With r2SCAN, we obtain for InCoSc2 [P4/mmm] (-1% biaxial strain in the (100) plane) a lowest zone-centre optic mode frequency (negative when imaginary) of 124.6 cm-1.

Calculations on InLaGe [C2/m] with mBEEF (remark: doubtful: it includes the strain energy of another functional's geometry) yield a formation energy per atom of -0.6 eV per atom.

Calculations on LaCoIn5 [P4/mmm] with PBEsol+DMFT yield a maximum PM-phase persistent d-shell moment of 0.138 Bohr magnetons, a largest equal-time local magnetic moment of any d shell of 1.398 Bohr magnetons and a quasiparticle mass enhancement of 1.188.

With LC-ωPBE, we obtain for full-Heusler AlFe2Nb [Fm-3m] (+2% biaxial strain in the (110) plane) a computed band-gap energy of 5.4 eV.

With revTPSS, we obtain for HfS2 [R-3m] (+1% uniaxial strain along [0001]) a computed minimum direct band gap of 2.091 eV.

Calculations on AlIn2Sc4N7 [R3m] with PBEsol (remark: without LO-TO splitting) yield a highest phonon wavenumber at q = 0 (without LO–TO splitting) of 661 cm-1.

Calculations on WC-type MoC (+2% biaxial strain in the (10-10) plane) with PBEsol (remark: without LO-TO splitting) yield a highest phonon wavenumber at q = 0 (without LO–TO splitting) of 581 cm-1.

Calculations on Ge2S2SeTe [P3m1] with HSE06 yield a computed band-gap energy of 0.0 eV.